Formula	Symmetry	Theory	Result
PdAu₆In	Amm2, #38	r²SCAN	average atomic basin volume of palladium from Bader analysis 16.3 Å^3; average atomic basin volume of gold from Bader analysis 18.2 Å^3; average atomic basin volume of indium from Bader analysis 15.0 Å^3
La₃Cu₂	P4/mbm, #127	r²SCAN	average atomic basin volume of lanthanum from Bader analysis 28.2 Å^3; average atomic basin volume of copper from Bader analysis 24.9 Å^3
Zr₂Cu₂Sn	P4/mbm, #127	r²SCAN	average atomic basin volume of zirconium from Bader analysis 15.5 Å^3; average atomic basin volume of copper from Bader analysis 17.2 Å^3; average atomic basin volume of tin from Bader analysis 24.9 Å^3
PbTiO3	P21/c	r²SCAN	average atomic basin volume of lead from Bader analysis 21.9 Å^3; average atomic basin volume of titanium from Bader analysis 7.9 Å^3; average atomic basin volume of oxygen from Bader analysis 15.9 Å^3
La₃Pt₂Al₉	Immm, #71	r²SCAN	average atomic basin volume of lanthanum from Bader analysis 22.4 Å^3; average atomic basin volume of platinum from Bader analysis 35.1 Å^3; average atomic basin volume of aluminum from Bader analysis 16.5 Å^3
Mn₂FeGaO₆	P1, #1	r2SCAN+U	average atomic basin volume of manganese from Bader analysis 7.9 Å^3; average atomic basin volume of iron from Bader analysis 7.9 Å^3; average atomic basin volume of gallium from Bader analysis 7.3 Å^3; average atomic basin volume of oxygen from Bader analysis 11.8 Å^3
Mg₈CuAg₂	C2/m, #12	r²SCAN	average atomic basin volume of magnesium from Bader analysis 8.5 Å^3; average atomic basin volume of copper from Bader analysis 48.3 Å^3; average atomic basin volume of silver from Bader analysis 50.0 Å^3
YMn₂AlO₂(BO₃)₂	Pc, #7	r2SCAN+U	average atomic basin volume of yttrium from Bader analysis 11.9 Å^3; average atomic basin volume of manganese from Bader analysis 10.2 Å^3; average atomic basin volume of aluminum from Bader analysis 3.6 Å^3; average atomic basin volume of boron from Bader analysis 1.6 Å^3; average atomic basin volume of oxygen from Bader analysis 14.0 Å^3
Ca₂YPt₇P₃	I-4m2, #119	r²SCAN	average atomic basin volume of calcium from Bader analysis 12.4 Å^3; average atomic basin volume of yttrium from Bader analysis 12.3 Å^3; average atomic basin volume of platinum from Bader analysis 20.8 Å^3; average atomic basin volume of phosphorus from Bader analysis 15.1 Å^3
RbKSeS	P3m1	r2SCAN+rVV10	average atomic basin volume of rubidium from Bader analysis 30.6 Å^3; average atomic basin volume of potassium from Bader analysis 22.2 Å^3; average atomic basin volume of selenium from Bader analysis 41.6 Å^3; average atomic basin volume of sulfur from Bader analysis 36.4 Å^3
CsBaSb	P63/mmc	r2SCAN+rVV10	average atomic basin volume of cesium from Bader analysis 36.1 Å^3; average atomic basin volume of barium from Bader analysis 31.2 Å^3; average atomic basin volume of antimony from Bader analysis 56.6 Å^3
ScGeMoO₆	P4₂nm, #102	r2SCAN+U	average atomic basin volume of scandium from Bader analysis 8.2 Å^3; average atomic basin volume of germanium from Bader analysis 6.2 Å^3; average atomic basin volume of molybdenum from Bader analysis 9.4 Å^3; average atomic basin volume of oxygen from Bader analysis 12.2 Å^3
La₂NiAg₂	C2/m, #12	r²SCAN	average atomic basin volume of lanthanum from Bader analysis 24.6 Å^3; average atomic basin volume of nickel from Bader analysis 19.7 Å^3; average atomic basin volume of silver from Bader analysis 27.5 Å^3
Sc₃AgN	Imma, #74	r²SCAN	average atomic basin volume of scandium from Bader analysis 11.8 Å^3; average atomic basin volume of silver from Bader analysis 35.6 Å^3; average atomic basin volume of nitrogen from Bader analysis 14.8 Å^3
Cu₅Zn₇	C2/m, #12	r²SCAN	average atomic basin volume of copper from Bader analysis 12.7 Å^3; average atomic basin volume of zinc from Bader analysis 12.7 Å^3
V₄GaAl₃	C2/m, #12	r²SCAN	average atomic basin volume of vanadium from Bader analysis 13.2 Å^3; average atomic basin volume of gallium from Bader analysis 19.0 Å^3; average atomic basin volume of aluminum from Bader analysis 14.5 Å^3
Ca₃GaO	Pm-3m, #221	r²SCAN	average atomic basin volume of calcium from Bader analysis 14.8 Å^3; average atomic basin volume of gallium from Bader analysis 48.2 Å^3; average atomic basin volume of oxygen from Bader analysis 15.9 Å^3
Ba3Zr2S6	R-3c	r2SCAN+rVV10	average atomic basin volume of barium from Bader analysis 26.2 Å^3; average atomic basin volume of zirconium from Bader analysis 14.0 Å^3; average atomic basin volume of sulfur from Bader analysis 28.8 Å^3
beta-ThNi₂P₂	-	r²SCAN	average atomic basin volume of thorium from Bader analysis 19.7 Å^3; average atomic basin volume of nickel from Bader analysis 11.6 Å^3; average atomic basin volume of phosphorus from Bader analysis 16.3 Å^3
CrP	P6₃/mmc, #194	r²SCAN	average atomic basin volume of chromium from Bader analysis 9.9 Å^3; average atomic basin volume of phosphorus from Bader analysis 19.1 Å^3
CuReF₆	P-1, #2	r²SCAN	average atomic basin volume of copper from Bader analysis 9.3 Å^3; average atomic basin volume of rhenium from Bader analysis 11.2 Å^3; average atomic basin volume of fluorine from Bader analysis 13.6 Å^3
CuAl₂(SeO₃)₄	P2₁/c, #14	r2SCAN+U+rVV10	average atomic basin volume of copper from Bader analysis 10.2 Å^3; average atomic basin volume of aluminum from Bader analysis 3.2 Å^3; average atomic basin volume of selenium from Bader analysis 15.7 Å^3; average atomic basin volume of oxygen from Bader analysis 14.0 Å^3
Sr₆Ga₂RuO₁₂	C2/m, #12	r²SCAN	average atomic basin volume of strontium from Bader analysis 16.4 Å^3; average atomic basin volume of gallium from Bader analysis 6.7 Å^3; average atomic basin volume of ruthenium from Bader analysis 9.1 Å^3; average atomic basin volume of oxygen from Bader analysis 13.7 Å^3
RaBrF	P4/nmm, #129	r2SCAN+rVV10	average atomic basin volume of radium from Bader analysis 28.3 Å^3; average atomic basin volume of bromine from Bader analysis 37.9 Å^3; average atomic basin volume of fluorine from Bader analysis 14.7 Å^3